Relaxed structures from a DFT study of C on Si's site next to interstitial K in SiO2 (P3221)

They can include metastable forms, forms that only their symmetry keeps from distorting, and reference structures, such as a clean host or a free molecule. Many lattices were held, and may come from another functional. Learned potentials proposed many of the starting structures, and made any amorphous part.

A supercell with the defect (1 C, 1 K, 96 O and 47 Si atoms, net moment 1 μB), relaxed in HSE06:
145
Lattice="-12.2981 4.2602 0 -2.4596 -12.7805 0 7.3788 4.2602 10.8321" pbc="T T T"
Si -13.548 -6.238 0.035
Si -1.199 -2.009 0.002
Si -11.059 -1.909 0.018
Si -8.765 2.071 0.06
O -12.067 -6.045 0.615
O -4.754 -10.288 0.673
O -2.226 -6.045 0.685
O -9.602 -1.702 0.675
O -4.611 -1.739 0.686
O -7.325 2.413 0.71
O -12.058 2.49 0.679
O -9.547 -6.747 0.844
O -7.166 -5.685 0.838
O -4.795 1.891 1.001
O -4.735 -6.721 1.096
O -2.183 -2.565 1.148
O -7.089 -2.442 1.086
O -2.261 -10.912 1.213
O -12.053 -2.482 1.156
O -9.709 1.501 1.205
Si -10.925 -6.542 1.646
Si -3.726 -10.74 1.844
Si -1.21 -6.559 1.818
Si -6.147 -6.426 1.821
Si -3.617 -2.295 1.827
Si -8.531 -2.24 1.756
Si -6.186 1.995 1.787
Si -11.11 1.948 1.864
O -11.412 -7.942 2.305
O -6.698 -7.855 2.348
O -1.715 -7.96 2.436
O -8.929 -3.662 2.383
O -4.149 -3.678 2.452
O -6.556 0.59 2.47
O -1.692 0.636 2.514
O 0.593 -3.616 2.566
O -10.791 -5.46 2.837
O 1.428 -1.134 2.928
O -6.076 3.131 2.915
O -3.677 -9.605 2.995
O -1.169 -5.486 3.023
O -8.449 -1.151 2.953
O -3.489 -1.205 3.009
O -5.927 -5.474 3.113
Si -7.554 -8.532 3.535
Si -9.885 -4.308 3.491
Si -9.886 4.27 3.496
Si -2.649 -8.531 3.623
Si -7.52 -0.021 3.621
Si -5.017 -4.276 3.673
Si -0.275 -4.339 3.707
Si -2.565 -0.069 3.678
O -10.83 -3.138 4.061
O 1.492 1.178 4.11
O -8.49 -7.426 4.231
O -8.438 1.143 4.245
O -3.496 -7.351 4.316
O -5.923 -3.111 4.309
O -3.53 1.036 4.337
O -1.233 -3.27 4.417
O -4.115 3.583 4.634
O -9.001 -4.899 4.705
O -8.962 3.67 4.669
O -1.709 -9.187 4.759
O 0.723 -4.989 4.799
O -4.048 -4.837 4.837
O -1.611 -0.721 4.813
O -6.612 -0.643 4.799
Si 1.334 -6.39 5.299
Si 1.326 2.204 5.336
Si -8.513 -6.284 5.362
Si -8.515 2.295 5.38
Si -3.607 2.254 5.391
Si -3.554 -6.229 5.468
Si -1.236 -2.118 5.549
Si -6.094 -2.01 5.47
O -7.037 -6.104 5.975
O -9.57 -1.826 6.035
O -7.067 2.534 6.046
O -2.152 2.531 6.026
O 2.744 2.476 6.047
O -2.099 -5.984 6.122
O 0.202 -2.036 6.244
O 0.317 -7.108 6.338
O -4.727 -1.715 6.257
O 0.285 1.606 6.417
O 2.744 -2.405 6.511
O -7.057 6.058 6.54
O -4.567 -6.702 6.638
O -7.134 -2.571 6.563
O -4.615 1.831 6.572
O -2.318 -2.516 6.66
Si -0.939 -6.489 7.111
Si -1.1 2.011 7.137
Si -6.07 -6.515 7.191
Si -8.568 -2.276 7.217
Si -6.071 2.048 7.217
Si 3.782 1.993 7.183
Si 1.349 -2.323 7.329
Si -3.689 -2.169 7.4
O 3.316 0.603 7.829
O 3.23 -7.901 7.9
O -0.424 -5.15 7.899
O -6.598 0.668 7.858
O -1.671 0.733 7.919
O -4.092 4.9 7.895
O -1.547 -7.556 8.129
O 1.34 -3.76 8.067
O -4.165 -3.534 8.156
O -0.835 3.224 8.164
O 3.841 -5.379 8.333
O -6.122 -5.322 8.278
O 1.453 -1.11 8.367
O 3.835 3.092 8.362
O -5.998 3.164 8.38
C 0.779 -4.866 8.501
O -3.541 -1.006 8.498
Si 2.294 -8.557 9.03
Si -7.543 0.031 8.998
Si 2.371 0.025 9.002
Si -5.081 4.311 9.033
Si -0.072 4.327 9.025
Si -5.252 -4.271 9.108
Si -2.63 0.187 9.101
O -0.82 -2.342 9.346
K -1.993 -4.352 9.646
O 1.456 1.2 9.622
O -3.635 1.367 9.574
O -6.037 5.472 9.606
O 1.318 -7.456 9.666
O 3.82 -3.105 9.664
O -1.188 5.287 9.69
O -6.203 -3.175 9.777
O 0.733 -4.96 9.874
O -6.621 -0.611 10.156
O 3.292 -0.576 10.182
O 5.66 3.648 10.231
O 0.838 3.683 10.179
O -4.419 -5.071 10.256
O -4.216 3.767 10.284
O -1.808 -0.188 10.437
Si 1.231 -6.267 10.734
Si -1.083 -1.642 10.701
Si 3.715 -1.988 10.825
Si 1.344 2.288 10.806
